r2SCAN+rVV10 gives the Ca-Zr-Bi compound CaZrBi (space group No. 129) an average QTAIM atomic volume of Ca of 15.2 Å3, an average QTAIM atomic volume of Zr of 22.6 Å3 and an average QTAIM atomic volume of Bi of 44.7 Å3.

r2SCAN gives the Sc-Ru-Ga compound ScRuGa₅ (space group No. 123) an average QTAIM atomic volume of Sc of 11.3 Å3, an average QTAIM atomic volume of Ru of 19.3 Å3 and an average QTAIM atomic volume of Ga of 17.5 Å3.

r2SCAN+rVV10 predicts that francium magnesium selenide (Fr₂MgSe₂) (space group No. 72) has an average QTAIM atomic volume of Fr of 45.0 Å3, an average QTAIM atomic volume of Mg of 6.6 Å3 and an average QTAIM atomic volume of Se of 46.5 Å3.

r2SCAN+U+rVV10 predicts that KIn2CrCl6 (space group P21/c) has an average QTAIM atomic volume of K of 21.0 Å3, an average QTAIM atomic volume of In of 30.1 Å3, an average QTAIM atomic volume of Cr of 9.2 Å3 and an average QTAIM atomic volume of Cl of 30.0 Å3.

r2SCAN gives Nb14S5 (space group Pnma) an average QTAIM atomic volume of Nb of 16.3 Å3 and an average QTAIM atomic volume of S of 16.8 Å3.

r2SCAN+U+rVV10 predicts that potassium chromium bromide (K₄CrBr₆) (space group No. 15) has an average QTAIM atomic volume of K of 21.7 Å3, an average QTAIM atomic volume of Cr of 12.7 Å3 and an average QTAIM atomic volume of Br of 40.3 Å3.

r2SCAN+rVV10 gives MgNaSbSe₃ (space group No. 11) an average QTAIM atomic volume of Na of 9.3 Å3, an average QTAIM atomic volume of Mg of 6.4 Å3, an average QTAIM atomic volume of Sb of 21.8 Å3 and an average QTAIM atomic volume of Se of 34.7 Å3.

r2SCAN+rVV10 gives C₁₀H₈Br₂N₂Pd (space group No. 15) an average QTAIM atomic volume of N of 11.5 Å3, an average QTAIM atomic volume of H of 6.0 Å3, an average QTAIM atomic volume of Pd of 18.2 Å3, an average QTAIM atomic volume of C of 10.0 Å3 and an average QTAIM atomic volume of Br of 37.4 Å3.

r2SCAN gives the Ca-Ag-Zn compound Ca₃Ag₂Zn₄ (space group No. 12) an average QTAIM atomic volume of Ca of 15.9 Å3, an average QTAIM atomic volume of Ag of 28.9 Å3 and an average QTAIM atomic volume of Zn of 23.6 Å3.

r2SCAN+rVV10 gives strontium bismuth oxide (Sr₄Bi₂O) (space group No. 11) an average QTAIM atomic volume of Sr of 22.8 Å3, an average QTAIM atomic volume of Bi of 64.1 Å3 and an average QTAIM atomic volume of O of 17.7 Å3.

r2SCAN+rVV10 predicts that SiH3I (space group P21/c) has an average QTAIM atomic volume of Si of 7.2 Å3, an average QTAIM atomic volume of H of 12.6 Å3 and an average QTAIM atomic volume of I of 49.9 Å3.

r2SCAN gives lanthanum gallate (LaGaO₃) (space group No. 74) an average QTAIM atomic volume of La of 17.3 Å3, an average QTAIM atomic volume of Ga of 6.6 Å3 and an average QTAIM atomic volume of O of 11.7 Å3.

r2SCAN gives the La-Rh-Cu compound La₂Rh₅Cu₅ (space group No. 47) an average QTAIM atomic volume of La of 20.2 Å3, an average QTAIM atomic volume of Rh of 18.2 Å3 and an average QTAIM atomic volume of Cu of 12.7 Å3.

r2SCAN+rVV10 predicts that C₃₂H₂₂F₂N₆NiS₄ (space group No. 2) has an average QTAIM atomic volume of Ni of 14.5 Å3, an average QTAIM atomic volume of C of 9.9 Å3, an average QTAIM atomic volume of N of 19.1 Å3, an average QTAIM atomic volume of H of 6.1 Å3, an average QTAIM atomic volume of S of 28.0 Å3 and an average QTAIM atomic volume of F of 15.5 Å3.

r2SCAN+U gives lithium manganese plutonium oxide (LiMnPuO₆) (space group No. 163) an average QTAIM atomic volume of Li of 3.5 Å3, an average QTAIM atomic volume of Mn of 6.7 Å3, an average QTAIM atomic volume of Pu of 13.2 Å3 and an average QTAIM atomic volume of O of 13.5 Å3.

r2SCAN gives the W-Ni-Rh compound W₂NiRh (space group No. 25) an average QTAIM atomic volume of W of 14.3 Å3, an average QTAIM atomic volume of Ni of 11.8 Å3 and an average QTAIM atomic volume of Rh of 15.1 Å3.